Simulation summary

SnPtSe4 (P-3m1) by r²SCAN+D3(BJ) -> a 3.773 Å, c-axis length 22.89 Å
trigonal Au2Ni7 (P-31m), substitutional Pt impurity at the Ni site (next to 6 Au and 6 Ni), 1 in 21 by r2SCAN (remark: doubtful) -> cell spin magnetic moment 14.84 μB
monoclinic GeNi6Sc2 (C2/m) by PBEsol -> N(E) within ~0.4 eV of EF 0.710 states/eV per atom
ZrO2 (C2/m), (010) surface, 11.8 Å film by HSE06 -> valence band maximum below the vacuum level 7.51 eV
hexagonal AuIn3Rh2Y3 (P-62m), substitutional Cd impurity at the In site, 5.56% Cd by r2SCAN -> ΔV/V (per-atom volumes) 0.040 %
monoclinic Mg2Pb3S4Se (C2/m), neutral vacant Mg site, 30-atom cell, from the pure elements by PBEsol+D3(BJ) (remark: doubtful: it includes the strain energy of another functional's geometry) -> defect formation energy 3.97 eV
tetragonal MnNbPt14 (P4/mmm), neutral vacant Pt site (site 3 of 5), 32-atom cell by r2SCAN (remark: doubtful) -> cell spin magnetic moment 7.846 μB
orthorhombic AlLa4Sn3 (Pmm2), neutral vacant La site (next to 1 Al and 6 Sn), 32-atom cell by PBEsol -> N(E) within ~0.4 eV of EF 0.850 states/eV per atom
monoclinic HfLaN3Nb (P21/m) by SevenNet-l3i5 (machine-learned potential) (remark: without LO-TO splitting) -> highest Γ-point phonon frequency 556 cm-1
Pd3In (Pm-3m), Ge substituting for In, 1 in 8 by PET-MAD-S 1.6 (machine-learned potential) -> ΔE_sub 0.46 eV
tetragonal HfNNb (P4/nmm) by r2SCAN -> V/N 14.1 Å³/atom
WPt2 (Immm), Ca substituting for Pt, 25% Ca by LAK -> N(E) within ~0.4 eV of EF 0.718 states/eV per atom
monoclinic AcBiK2Te4 (P2/m) by r2SCAN -> ΔHf -1.24 eV per atom
rhombohedral CuRh2Sc4Zn(10-10) (R-3m), 3.9 Å film by SG4 -> theoretical energy band gap 0.00 eV
ZrPd14In (P4/mmm) by TM -> N(E) within ~0.4 eV of EF 1.061 states/eV per atom
rhombohedral Co4Ir3(11-20) (R-3m), 6.6 Å film by PBEsol -> electron work function 4.69 eV
orthorhombic silicon carbide (Amm2), neutral Si on the C site (next to 1 C), 48-atom cell, C-rich by PET-OMat-S (machine-learned potential) -> defect formation energy 0.68 eV
tetragonal RuZn4(110) (I4/m), 13.2 Å film by HISS -> N(E) within ~0.2 eV of EF 0.155 states/eV per atom
triclinic HfSeTe (P1), neutral vacant Hf site (site 1 of 5), 30-atom cell by rVV10 (remark: doubtful: it relaxed to a cell whose proportions differ from the given one's by over 8%) -> N(E) within ~0.4 eV of EF 0.317 states/eV per atom
Mg2ZnS2Se (Cmc21), (110) surface, 18.0 Å film by HSE06 -> theoretical energy band gap 3.89 eV
LiScHf2O6 (R3), Co substituting for Li, 1 in 4 by RS-DDH (remark: doubtful) -> theoretical width of the largest electronic gap close to EF 3.265 eV
Sb2Te5 (C2/m), sheet, 3 layers by MS-PBEl -> theoretical lowest direct bandgap 0.534 eV
D03 Fe3Ge(110), 4.0 Å film by PBEsol -> electron work function 4.62 eV
Ba2CoReO6 (Fm-3m), neutral O vacancy, 40-atom cell, from the pure elements by vdW-DF2 (remark: not the ground state; doubtful: it includes the strain energy of another functional's geometry) -> defect formation energy 4.56 eV